Calculated properties

According to DD-RSH-CAM, Zn on C's site in Si2CN4 (space group Aea2) (remark: a charge may not be stable; the carriers may be the host's own) has a transition level above valence band (+3/+2) of 1.02 eV, a transition level below conduction band (+3/+2) of 6.44 eV, a transition level above valence band (+2/+1) of 1.09 eV, a transition level below conduction band (+2/+1) of 6.36 eV, a transition level above valence band (-2/-4) of 7.37 eV and a transition level below conduction band (-2/-4) of 0.09 eV. At the DD-r2SCAN level, the Mg-vacancy pair (Mg_{Hf}–V_{O}) in monoclinic HfO2 (space group P21/c) (3-fold Hf-coordinated O site, mean distance 2.08 Å, total magnetic moment 0 μB for q = +2 and 1 μB for q = +1) (remark: one charge is never the lowest (negative U)) shows a transition level above valence band (+2/+1) of 1.41 eV and a transition level below conduction band (+2/+1) of 5.17 eV. At the r2SCAN+rVV10 + SOC level, cadmium–nitrogen-vacancy complex, with cadmium on the boron sublattice, in a free-standing hexagonal BN monolayer (remark: such values missed their lab check) shows a transition level above valence band (+1/0) of -0.51 eV, a transition level relative to the vacuum level (+1/0) of -6.55 eV, a transition level above valence band (0/-1) of 4.27 eV and a transition level relative to the vacuum level (0/-1) of -1.77 eV. At the DD-RSH-CAM level, a Nb atom occupying an Al lattice site in Al2SbAs (space group P-4m2) (atomically ordered alloy) (remark: spin-orbit coupling matters here, and is left out; less sure for a partly filled d or f shell) shows a transition level above valence band (+1/0) of 0.27 eV and a transition level below conduction band (+1/0) of 1.15 eV. At the HSE06 level, the Ti-vacancy pair (Ti_{Si}–V_{N}) in β-Si3N4 (lowest-energy configuration for each charge state) (remark: not checked against measurements) shows a transition level above valence band (+1/0) of 1.87 eV, a pressure coefficient of the transition level's height above the valence band (+1/0) of 5 meV/GPa and a pressure coefficient of the transition level's depth below the conduction band (+1/0) of 9 meV/GPa. At the DD-RSH-CAM level, an interstitial Pd atom in inverse spinel Zn2SnO4 (space group P4122) (remark: a lower state may be missing; less sure for a partly filled d or f shell; the host's gap may be too wide; this method missed its lab check) shows a transition level above valence band (+1/0) of 3.84 eV and a transition level below conduction band (+1/0) of 0.94 eV. At the r²SCAN level, N on O's site in bixbyite In2O3 (space group Ia-3) (net spin 0 μB at charge +5 and 1 μB at charge +4) (remark: it has rearranged away from the named sites; an unsure charge correction; one charge would lose its carrier to a band; the same atoms are lower as another defect; the host itself traps this carrier about as well; this method missed its lab check) shows a transition level above valence band (+5/+4) of -0.62 eV and a transition level below conduction band (+5/+4) of 2.29 eV. According to r²SCAN, a N atom occupying an O lattice site in anatase (TiO2) (N↑ − N↓ equivalent to 1 μB at q = +2 and 0 μB at q = +1, higher-lying local minimum at q = +2) (remark: one charge is never the lowest (negative U); this method missed its lab check) has a transition level above valence band (+2/+1) of 1.63 eV and a transition level below conduction band (+2/+1) of 0.89 eV. At the G0W0@r2SCAN + r2SCAN relaxation energies level, an interstitial Ni atom in zircon-type ZrSiO4 (remark: a lower state may be missing; less sure for a partly filled d or f shell; the host's gap may be too narrow; not converged with the cell's size; not checked against measurements) shows a transition level above valence band (+1/0) of 5.05 eV. According to r²SCAN, the S-Sn pair (S_{N}–Sn_{Ga}) in α-GaN (N↑ − N↓ equivalent to 0 μB at q = +2 and 1 μB at q = +1, higher-lying local minimum at q = +2) (remark: the pair isn't bound at some charges; this method missed its lab check) has a transition level above valence band (+2/+1) of 2.34 eV and a transition level below conduction band (+2/+1) of 0.03 eV. According to r²SCAN, the O-H pair (O_{C}–H_{i}) in 4H-SiC (cubic-like C lattice site (k), N↑ − N↓ = 1 at charge 0 and 0 at charge -1 (moments in μB), local-minimum but not lowest-energy structure at charge 0) (remark: one charge would lose its carrier to a band; this method missed its lab check) has a transition level above valence band (0/-1) of 2.61 eV and a transition level below conduction band (0/-1) of 0.00 eV. At the HSE06 level, the Cl-vacancy pair (Cl_{Te}–V_{Cd}) in zinc-blende CdTe (space group F-43m) (lowest-energy configuration for each charge state) (remark: not checked against measurements) shows a transition level above valence band (+1/-1) of 0.33 eV, a pressure coefficient of the transition level's height above the valence band (+1/-1) of -79 meV/GPa and a pressure coefficient of the transition level's depth below the conduction band (+1/-1) of 165 meV/GPa. At the G0W0@r2SCAN + r2SCAN relaxation energies level, an interstitial W atom in sphalerite (ZnS) (remark: a lower state may be missing; spin-orbit coupling matters here, and is left out; less sure for a partly filled d or f shell; the host's gap may be too narrow; not converged with the cell's size; not checked against measurements) shows a transition level above valence band (+1/0) of 2.98 eV. At the HSE06 level, a K atom occupying a Ca lattice site in alpha-CaF2 (remark: the host's gap may be too narrow; not checked against measurements) shows a transition level above valence band (+1/0) of 0.71 eV, a transition level below conduction band (+1/0) of 8.73 eV, a transition level above valence band (0/-1) of 1.07 eV and a transition level below conduction band (0/-1) of 8.37 eV. According to r2SCAN with HSE06 band edges, an interstitial Ta atom in indium aluminum phosphide InAlP2 (space group P-4m2) (remark: a lower state may be missing; spin-orbit coupling matters here, and is left out; less sure for a partly filled d or f shell) has a transition level above valence band (+2/+1) of 1.12 eV, a transition level below conduction band (+2/+1) of 1.15 eV, a transition level above valence band (+1/0) of 1.70 eV and a transition level below conduction band (+1/0) of 0.57 eV. At the DD-r2SCAN level, the Sn-O pair (Sn_{Si}–O_{i}) in low quartz (SiO2) (lowest-energy configuration for each charge state) (remark: not checked against measurements) shows a transition level above valence band (+2/+1) of 2.30 eV, a pressure coefficient of the transition level's height above the valence band (+2/+1) of 45 meV/GPa and a pressure coefficient of the transition level's depth below the conduction band (+2/+1) of 84 meV/GPa.